Calculations on a Zn atom (bonded to 4 O; 3.90 Å from the defect) at an O vacancy holding two H (charge 0; as two H on metals; the missing O was bonded to 1 Ga and 3 Zn; nearest metals Ga at 1.7 Å, Zn at 2.2 Å, Zn at 2.4 Å, Zn at 2.5 Å and Zn at 3.3 Å) in amorphous Ga-Zn oxide (Ga:Zn = 1:2) with r²SCAN (remark: such values missed their lab check; a learned potential made the glass; includes a lasting rearrangement of the glass) yield a ⁶⁷Zn C_Q of 16.0 MHz and a quadrupolar asymmetry parameter η<sub>Q</sub> of 0.87. Calculations on a Zn atom (bonded to 4 O at 1.95 to 2.06 Å) in amorphous InZnO_x (In/Zn = 1/5) (defect-free, quenched sample 6) with LAK on r²SCAN geometries (remark: such values missed their lab check; a learned potential made the glass) yield a ⁶⁷Zn C_Q of 22.4 MHz.